Calculated properties

When Fe on Zn's site in ZnTe in F-43m is calculated with HSE06, the shortest Fe–Te bond length, q = 0 is 2.65 angstrom, the displacement of Fe from the lattice site in charge state 0 is 0.04 angstrom, the shortest Fe–Te bond length, q = -1 is 2.60 angstrom and the displacement of Fe from the lattice site in charge state -1 is 0.02 angstrom.